Computed values

PbAuF$_{5}$ (C2/c, #15) by HSE06 with spin-orbit coupling → difference between the direct and fundamental band gaps (HSE06+SOC) 0.00 eV, HSE06 energy gap without minus with spin-orbit interaction -0.11 eV
Cu$_{2}$SiTe$_{2}$Se (Cmc2$_{1}$, #36) by HSE06 with spin-orbit coupling → difference between the direct and fundamental band gaps (HSE06+SOC) 0.17 eV, HSE06 energy gap without minus with spin-orbit interaction 0.06 eV